First-principles data

| Formula | Symmetry | Case | Theory | Conduction band minimum below the vacuum level [eV] |
|---|---|---|---|---|
| (100)-oriented NaH<sub>3</sub>ZnO<sub>3</sub> surface | No. 106 | t<sub>film</sub> = 10.7 Å | HSEsol | 2.27 |